Computed values

1. PtTaF6 (C2/m): DFT (LDA) (remark: doubtful: it includes the strain energy of another functional's geometry) energy of formation -2.39 eV/atom
2. Y3Ni3Sn (Cmcm): DFT-PBEsol energy of formation -0.55 eV/atom
3. Ta2Ge3 (C2/m): BEEF-vdW (remark: doubtful: it includes the strain energy of another functional's geometry) energy of formation -0.04 eV/atom
4. Pt₅AuP (P4/mmm): MS1 energy of formation -0.15 eV/atom
5. Sr₂GaSiAs (P2₁/m): DFT-r2SCAN energy of formation -0.76 eV/atom
6. zirconium diselenide (R3̄m): DFT (LDA) (remark: doubtful: it includes the strain energy of another functional's geometry) energy of formation -1.32 eV/atom
7. SrMg₂Cd₂ (I4/mmm): PET-OMat-S (machine-learned potential) energy of formation -0.22 eV/atom
8. SrMg₂Ta₂O₈ (R3m): r2SCAN+rVV10 (remark: doubtful: it includes the strain energy of another functional's geometry) energy of formation -2.91 eV/atom
9. Ti₅Ru₄Al (P4/mmm): DFT-r2SCAN energy of formation -0.74 eV/atom
10. WMn₃Te₈ (R3̄m): BEEF-vdW (remark: doubtful: it includes the strain energy of another functional's geometry) energy of formation -0.09 eV/atom
11. Zn₃ScInSe₆ (R3): DFT-r2SCAN energy of formation -0.97 eV/atom
12. Mn4Fe2PbGa (P-4m2): DFT-r2SCAN (remark: not the ground state; doubtful: it includes the strain energy of another functional's geometry) energy of formation 0.26 eV/atom
13. CaLa3Rh2Si2 (P1): DFT-HSE06 (remark: doubtful: it includes the strain energy of another functional's geometry) energy of formation -0.82 eV/atom
14. Cs2CuSbCl6 (Fm-3m): DFT-PBEsol energy of formation -1.34 eV/atom
15. ZnSe (Fm-3m): DFT (LDA) (remark: doubtful: it includes the strain energy of another functional's geometry) energy of formation -0.40 eV/atom; vs experiment: ZnSe (cubic, F-43m): formation enthalpy = -168 kJ/mol
16. Mn3Pd (Imm2): DFT-PBEsol energy of formation 0.13 eV/atom
17. Ta2CoSi2 (P4/mbm): PET-OMat-S (machine-learned potential) energy of formation -0.50 eV/atom
18. Mo₃CrN₄ (R3̄m): DFT-PBEsol (remark: doubtful) energy of formation -0.38 eV/atom
19. MgAl₂SiO₆ (P3̄m1): rev-vdW-DF2 energy of formation -2.86 eV/atom
20. Mg₂Mn₂S₃Se (R3m): DFT-HSE06 (remark: not the ground state) energy of formation -1.31 eV/atom
21. TiV2MoO6 (R3): DFT-r2SCAN (remark: doubtful: it includes the strain energy of another functional's geometry) energy of formation -2.59 eV/atom
22. Ru₄Co₂MnNi (Amm2): DFT-r2SCAN (remark: doubtful) energy of formation 0.09 eV/atom
23. CaAgF₄ (I4/mcm): DFT-PBEsol energy of formation -2.49 eV/atom
24. Mg₂In₃ (R3̄m): SevenNet-0 (machine-learned potential) energy of formation -0.05 eV/atom